HSE06 predicts that SrCd2Br6 (space group C2/m) has a D_calc of 4.243 g/cm^3, an average nearest-neighbor distance of 2.746 Å, an a-axis length of 14.41 Å, a unit-cell edge length b of 5.445 Å, a c-axis lattice parameter of 9.708 Å and a β (conventional cell) of 125.6 degrees. r2SCAN gives tetragonal CdAg4La5 (space group P4/mmm) a D_calc of 7.277 g/cm^3, an average nearest-neighbor distance of 3.311 Å, an a-axis length of 3.824 Å, a c-axis lattice parameter of 19.32 Å and a mean Cd-site bond distance (CN = 8) of 3.389 Å. LDA predicts that tetragonal V2FeSi2 (space group P4/mbm) has a magnetic moment of 0.28 μB/atom. PBEsol gives monoclinic sodium manganese dioxide (NaMnO2) (space group P2/c) (under uniaxial strain of -1.5% in the [001] direction) a theoretical VBM–CBM gap of 1.19 eV.